Simulation summary

aniline adsorbed on GaAs(100)-(2×2), ending in As-S pairs, non-dissociative adsorption, θ = 0.78 nm⁻² by r2SCAN+rVV10 -> shortest nonbonded distance from adsorbate N to surface As 2.85 Å, largest change in C-N bond length on adsorption 0.015 Å